{"formula": "reaction Hf(HN(CH3)2)(N(CH3)2)CpN* → Hf(N(CH3)2)CpN* + HN(CH3)2* on Hf/N-terminated HfN(100)", "xc": "RPBE//rev-vdW-DF2", "remark": "the barrier may be far too high, as the path may not begin at the reactant's lowest pose; no saddle, as the path falls straight to the products", "Ea along the proposed path (from the adsorbed reactant) [eV]": 0.33}
{"formula": "splitting of adsorbed MoI₃ into adsorbed MoI₂ and one iodine adatom on the silicon-terminated (101̄1) plane of hexagonal MoSi₂", "xc": "rev-vdW-DF2", "remark": "this method missed its lab check; the surface itself rearranges; no saddle, as the path falls straight to the products; the top lies below the separated reactants or products", "Ea along the proposed path (from the adsorbed reactant) [eV]": -0.03}
{"formula": "reaction AlH3(N(CH3)3)* → AlH3* + N(CH3)3* on Al-terminated θ-CuAl2(001) precovered with 2.2 Me-amd per nm²", "case": "1.83 nm² cell, Me-amd: N,N'-dimethylacetamidinate", "xc": "RPBE//rev-vdW-DF2", "remark": "the layer has a lower arrangement that the search missed; the layer rearranges into a higher form than its reference, and a lower one may exist; no saddle, and the path may rise further; the reactant is unbound in this method, so this means little", "Ea along the proposed path (from the adsorbed reactant) [eV]": 0.92}
{"formula": "Ir(CH₂CHCH₂)₃* dissociation into Ir(CH₂CHCH₂)₂* and CH₂CHCH₂* on Ir(111) with 5.6 preadsorbed NH per nm²", "case": "slab area 1.61 × 10⁻¹⁴ cm² per cell", "xc": "RPBE//rev-vdW-DF2", "remark": "the layer has a lower arrangement that the search missed; the search may have missed a lower arrangement of the layer; no saddle, and the path may rise further; the reactant is unbound in this method, so this means little", "Ea along the proposed path (from the adsorbed reactant) [eV]": 1.35}
{"formula": "TaCl₄–Cl bond-breaking step TaCl₅* → TaCl₄* + Cl* on Al-terminated Al₃Ta(110) with 5.0 C₂H₅ nm⁻² preadsorbed", "case": "slab area 1.4 × 10⁻¹⁴ cm² per cell", "xc": "optB88-vdW//rev-vdW-DF2", "remark": "the same calculation in rev-vdW-DF2 missed its lab check on clean surfaces' barriers; the layer rearranges into a higher form than its reference, and a lower one may exist; no saddle was found on the path", "Ea along the proposed path (from the adsorbed reactant) [eV]": 0.91, "Ea,app along the proposed path (gas-phase reactant as reference) [eV]": 0.32}
{"formula": "reaction Ni(acac)* → Ni* + acac* on Ni/Si-terminated NiSi(010) (axes b < a < c)", "case": "acac: acetylacetonate", "xc": "optB88-vdW//rev-vdW-DF2", "remark": "the same calculation in rev-vdW-DF2 missed its lab check; the surface itself rearranges; no saddle was found on the path", "Ea along the proposed path (from the adsorbed reactant) [eV]": 0.67}
{"formula": "elementary step *Mo(N(CH₃)₂)4 → *Mo(N(CH₃)₂)3 + *N(CH₃)₂ over the Si-terminated Mo₅Si₃ (110) facet", "xc": "r²SCAN+rVV10//rev-vdW-DF2", "remark": "the same calculation in rev-vdW-DF2 missed its lab check; the barrier may be far too high, as the top wasn't joined to the reactant; no saddle, as the path falls straight to the products", "Ea along the proposed path (from the adsorbed reactant) [eV]": 0.05, "Ea,app along the proposed path (gas-phase reactant as reference) [eV]": -2.67}
{"formula": "Al(CH₃)₃* → Al(CH₃)₂* + CH₃* over CoAl(110) terminated by Al and Co, CO precoverage 6.6 nm⁻²", "case": "slab area 0.91 × 10⁻¹⁴ cm² per cell", "xc": "r²SCAN+rVV10//rev-vdW-DF2", "remark": "the same calculation in rev-vdW-DF2 missed its lab check on clean surfaces' barriers; an adsorbed state may be short-lived; the layer rearranges into a higher form than its reference, and a lower one may exist; no saddle, as the path falls straight to the products; the slab's lower magnetic state isn't used; DFT didn't follow the whole path; the top lies below the separated reactants or products", "Ea along the proposed path (from the adsorbed reactant) [eV]": -0.17}